DFT results

compound, system, functional, remark, initial-state zinc 1s core-electron binding energy minus its mean value in the film without defects [eV], "Zn 1s binding energy shift without final-state effects, relative to the same atom in the absence of the defect [eV]"
amorphous In-Ga-Zn oxide (In:Ga:Zn = 1:1:2), "Zn atom (bonded to 4 O; 3.83 Å from the defect) at an O vacancy (charge +2; the missing O was bonded to 2 Ga and 1 Zn; nearest metals Ga at 1.7 Å, Zn at 1.9 Å, Ga at 1.9 Å, Zn at 3.3 Å and In at 3.3 Å)", DFT (r2SCAN), "not checked against measurements; a learned potential made the glass; the structure isn't a minimum in HSE06; includes a lasting rearrangement of the glass; without the cell's charged background, about 0.2 eV higher per unit of positive charge; with the core hole its sign may differ", 0.07, 0.32
amorphous oxide with a metal composition of In:Ga:Zn = 3:1:2, "Zn atom (bonded to 4 O; 3.58 Å from the defect) at an O vacancy holding one H (charge -1; as H on metal; the missing O was bonded to 3 In and 1 Zn; nearest metals Zn at 1.7 Å, In at 2.1 Å, In at 2.4 Å, In at 2.5 Å and In at 3.5 Å)", DFT (r2SCAN), "not checked against measurements; a learned potential made the glass; it may ionize in a larger cell; metals trap two of the electrons, and in HSE06 such forms are almost never as stable as charge +1; without the cell's charged background, about 0.2 eV higher per unit of positive charge; with the core hole its sign may differ", 0.32, -0.10
amorphous oxide with a metal composition of In:Ga:Zn = 2:1:1, "Zn atom (neighbours O at 1.92, 1.93 and 1.96 Å; H at 1.64 Å; nearest metal Ga at 2.99 Å; 1.64 Å from the defect) at interstitial H (charge -1; as H on metal; nearest metals Zn at 1.6 Å, In at 1.8 Å, In at 3.2 Å, In at 3.4 Å and Ga at 3.5 Å)", DFT (r2SCAN), "not checked against measurements; a learned potential made the glass; usually not the lowest form at this charge; includes a lasting rearrangement of the glass; without the cell's charged background, about 0.2 eV higher per unit of positive charge; with the core hole its sign may differ", 0.15, 0.26
amorphous oxide with a metal composition of In:Ga:Zn = 5:1:6, "Zn atom (bonded to 3 O; to 4 O without the defect; 2.97 Å from the defect) at an O vacancy (charge +2; the missing O was bonded to 1 In, 1 Ga and 2 Zn; nearest metals In at 2.2 Å, Zn at 2.6 Å, Zn at 2.8 Å, Ga at 2.9 Å and Zn at 3.0 Å)", DFT (r2SCAN), "not checked against measurements; a learned potential made the glass; the structure isn't a minimum in HSE06; without the cell's charged background, about 0.2 eV higher per unit of positive charge; with the core hole its sign may differ", 0.48, 0.49
melt-quenched amorphous InGaZnO4 (quench rate 3 K/ps), "Zn atom (bonded to 4 O; 3.54 Å from the defect) at an O vacancy (charge +2; the missing O was bonded to 3 Ga; nearest metals Ga at 1.7 Å, Ga at 2.1 Å, Ga at 2.7 Å, Ga at 2.7 Å and In at 3.3 Å)", DFT (r2SCAN), "not checked against measurements; a learned potential made the glass; includes a lasting rearrangement of the glass; without the cell's charged background, about 0.2 eV higher per unit of positive charge; with the core hole its sign may differ", -0.64, -0.06
amorphous oxide with a metal composition of In:Ga:Zn = 1:1:4, "Zn atom (neighbours O at 1.91, 1.94 and 1.97 Å; H at 1.67 Å; nearest metal Zn at 2.82 Å; 1.67 Å from the defect) at an O vacancy holding two H (charge +2; as one H on metal and a hydroxyl; the missing O was bonded to 1 In and 3 Zn; nearest metals Zn at 1.9 Å, Zn at 2.0 Å, Zn at 2.4 Å, In at 2.6 Å and Ga at 3.1 Å)", DFT (r2SCAN), "not checked against measurements; a learned potential made the glass; without the cell's charged background, about 0.2 eV higher per unit of positive charge; with the core hole its sign may differ", 0.56, 0.72
amorphous oxide with a metal composition of In:Ga:Zn = 1:3:6, "Zn atom (bonded to 4 O; to 5 O without the defect; 2.58 Å from the defect) at an O vacancy holding one H (charge -1; as H on metal; the missing O was bonded to 2 Ga and 2 Zn; nearest metals Ga at 1.3 Å, Zn at 1.8 Å, Zn at 2.0 Å, Zn at 3.1 Å and Ga at 3.6 Å)", DFT (r2SCAN), "not checked against measurements; a learned potential made the glass; metals trap two of the electrons, and in HSE06 such forms are almost never as stable as charge +1; includes a lasting rearrangement of the glass; without the cell's charged background, about 0.2 eV higher per unit of positive charge; with the core hole its sign may differ", 0.08, 0.43
a-Ga-Zn-O (cation ratio Ga:Zn = 1:2), "Zn atom (bonded to 4 O; 3.98 Å from the defect) at interstitial H (charge -1; as a hydroxyl; nearest metals Ga at 2.3 Å, Zn at 2.4 Å, Ga at 2.7 Å, Ga at 2.8 Å and Zn at 2.9 Å)", DFT (r2SCAN), "not checked against measurements; a learned potential made the glass; metals trap two of the electrons, and in HSE06 such forms are almost never as stable as charge +1; without the cell's charged background, about 0.2 eV higher per unit of positive charge; with the core hole its sign may differ", -0.43, -0.03
a-In-Zn-O (cation ratio In:Zn = 1:3), "Zn atom (bonded to 4 O and 1 H; to 4 O without the defect; 1.72 Å from the defect) at interstitial H (charge -1; as H on metal; nearest metals Zn at 1.7 Å, Zn at 1.7 Å, In at 2.6 Å, Zn at 2.8 Å and Zn at 3.0 Å)", DFT (r2SCAN), "not checked against measurements; a learned potential made the glass; usually not the lowest form at this charge; includes a lasting rearrangement of the glass; without the cell's charged background, about 0.2 eV higher per unit of positive charge; with the core hole its sign may differ", 0.08, 0.15
a-In-Zn-O (cation ratio In:Zn = 1:1), "Zn atom (bonded to 4 O; 2.74 Å from the defect) at interstitial H (charge -1; as H on metal; nearest metals In at 1.8 Å, Zn at 2.3 Å, Zn at 2.7 Å, Zn at 2.9 Å and Zn at 3.0 Å)", DFT (r2SCAN), "not checked against measurements; a learned potential made the glass; usually not the lowest form at this charge; includes a lasting rearrangement of the glass; without the cell's charged background, about 0.2 eV higher per unit of positive charge; with the core hole its sign may differ", -0.28, 0.21
amorphous Ga-Zn oxide (Ga:Zn = 2:1), "Zn atom (neighbours O at 1.87, 1.91, 2.08 and 2.10 Å; nearest metal Ga at 2.68 Å; 2.24 Å from the defect) at interstitial H (charge +1; as a hydroxyl; nearest metals Zn at 2.2 Å, Zn at 2.4 Å, Zn at 2.5 Å, Ga at 2.7 Å and Zn at 2.9 Å)", DFT (r2SCAN), "not checked against measurements; a learned potential made the glass; without the cell's charged background, about 0.2 eV higher per unit of positive charge; with the core hole its sign may differ", 0.67, 0.69
amorphous In-Zn oxide (In:Zn = 1:5), "Zn atom (bonded to 4 O; 3.67 Å from the defect) at an O vacancy holding one H (charge +1; as H on metal; the missing O was bonded to 3 In; nearest metals In at 2.1 Å, In at 2.2 Å, In at 2.9 Å, In at 3.5 Å and Zn at 3.6 Å)", DFT (r2SCAN), "not checked against measurements; a learned potential made the glass; without the cell's charged background, about 0.2 eV higher per unit of positive charge; with the core hole its sign may differ", 0.61, 0.06
amorphous In-Ga-Zn oxide (In:Ga:Zn = 4:1:1), "Zn atom (bonded to 4 O; 2.48 Å from the defect) at interstitial H (charge -1; as a hydroxyl; nearest metals In at 2.4 Å, Zn at 2.5 Å, In at 2.5 Å, In at 2.8 Å and In at 2.9 Å)", DFT (r2SCAN), "not checked against measurements; a learned potential made the glass; metals trap two of the electrons, and in HSE06 such forms are almost never as stable as charge +1; includes a lasting rearrangement of the glass; without the cell's charged background, about 0.2 eV higher per unit of positive charge; with the core hole its sign may differ", 0.30, 0.04
amorphous oxide with a metal composition of In:Ga:Zn = 1:3:2, "Zn atom (bonded to 4 O; 2.93 Å from the defect) at an O vacancy (charge +2; the missing O was bonded to 3 Ga; nearest metals Ga at 2.3 Å, Ga at 2.6 Å, Ga at 2.8 Å, Ga at 2.8 Å and Zn at 2.9 Å)", DFT (r2SCAN), "not checked against measurements; a learned potential made the glass; without the cell's charged background, about 0.2 eV higher per unit of positive charge; with the core hole its sign may differ", 0.09, 0.13
amorphous oxide with a metal composition of In:Ga:Zn = 1:2:1, "Zn atom (bonded to 4 O; to 5 O without the defect; 2.53 Å from the defect) at an O vacancy holding one H (charge +1; as H on metal; the missing O was bonded to 1 In, 1 Ga and 1 Zn; nearest metals Ga at 1.8 Å, In at 2.1 Å, Zn at 2.5 Å, Ga at 2.8 Å and Zn at 3.4 Å)", DFT (r2SCAN), "not checked against measurements; a learned potential made the glass; without the cell's charged background, about 0.2 eV higher per unit of positive charge; with the core hole its sign may differ", 0.47, 0.33
a-Ga-Zn-O (cation ratio Ga:Zn = 1:1), "Zn atom (bonded to 5 O; to 4 O without the defect; 2.17 Å from the defect) at an O vacancy (charge +2; the missing O was bonded to 1 Ga and 3 Zn; nearest metals Ga at 2.1 Å, Zn at 2.2 Å, Zn at 2.2 Å, Zn at 2.2 Å and Ga at 3.0 Å)", DFT (r2SCAN), "not checked against measurements; a learned potential made the glass; includes a lasting rearrangement of the glass; without the cell's charged background, about 0.2 eV higher per unit of positive charge; with the core hole its sign may differ", -0.11, -0.23
amorphous oxide with a metal composition of In:Ga:Zn = 5:1:3, "Zn atom (bonded to 4 O; 3.95 Å from the defect) at interstitial H (charge -1; as H on metal; nearest metals In at 1.8 Å, Zn at 1.9 Å, In at 2.3 Å, Ga at 2.5 Å and Zn at 3.4 Å)", DFT (r2SCAN), "not checked against measurements; a learned potential made the glass; usually not the lowest form at this charge; without the cell's charged background, about 0.2 eV higher per unit of positive charge; with the core hole its sign may differ", 0.10, -0.09
amorphous Ga-Zn oxide (Ga:Zn = 5:1), "Zn atom (bonded to 4 O; 2.86 Å from the defect) at an O vacancy (charge +2; the missing O was bonded to 1 Ga and 2 Zn; nearest metals Ga at 2.3 Å, Zn at 2.9 Å, Ga at 2.9 Å, Zn at 2.9 Å and Ga at 3.3 Å)", DFT (r2SCAN), "not checked against measurements; a learned potential made the glass; without the cell's charged background, about 0.2 eV higher per unit of positive charge; with the core hole its sign may differ", 0.47, 0.54